Simulation summary

At the r2SCAN+rVV10 level, amorphous HfO2 with 6.7 × 10¹⁴ OH cm⁻² originally, after conversion of 0.8 × 10¹⁴ cm⁻² of them to Br (periodic surface cell, 1.20 nm² in area) (remark: from a provisional projection; one patch of a glass that a learned potential made) shows a mean ICOHP for Br-Hf pairs where the added Br binds to 1 Hf of -3.69 eV and an average Br–Hf ICOBI of added Br atoms coordinated to 1 Hf of 0.64.